[PBEsol] ilmenite CdSnO3, (11-20) face, 11.0 Å film: calculated smallest direct gap = 1.125 eV; vs observed: bulk CdSnO3 (ilmenite, R-3): band gap = 3.07 eV
[PBEsol] InGaPAs (Cm), (010) surface, 4.1 Å film: surface energy = 0.53 J/m²